Calculated properties

According to HSE06 on r2SCAN geometries, I-doped In2O3 (Ia-3, 4.17% of O sites substituted, 1.9×10²¹ cm⁻³) (periodically doped with neutral impurities, r2SCAN cell parameters from before doping, excluding SOC) (remark: not checked against measurements) has a calculated mean energy of the lowest I p level in the gap (above the valence band edge) of 0.31 eV, a calculated bottom of the lowest I p level in the gap (above the valence band edge) of 0.26 eV, a calculated top of the lowest I p level in the gap (above the valence band edge) of 0.35 eV, a filling of the lowest I p level in the gap of 100 % and a share on I of the lowest I p level in the gap of 28 %.